First-principles data

r2SCAN+rVV10 predicts that Mn substituting for Al in Al$_{2}$SbAs (P$\bar{4}$m2, #115) (alloy with ordered site occupancies) has a nearest-neighbor Mn-As distance (charge state 0) of 2.50 Å, an off-centre displacement of the Mn atom at charge 0 of 0.13 Å, a nearest-neighbor Mn-As distance (charge state -1) of 2.52 Å and an off-centre displacement of the Mn atom at charge -1 of 0.11 Å. HSE06 gives Mn substituting for Ga in Ga$_{7}$AlAs$_{8}$ (F$\bar{4}$3m, #216) (chemically ordered alloy, 4a site, 4 As neighbors, mean bond length 2.46 Å) a nearest-neighbor Mn-As distance (charge state 0) of 2.49 Å, an off-centre displacement of the Mn atom at charge 0 of 0.04 Å, a nearest-neighbor Mn-As distance (charge state -1) of 2.50 Å and an off-centre displacement of the Mn atom at charge -1 of 0.03 Å.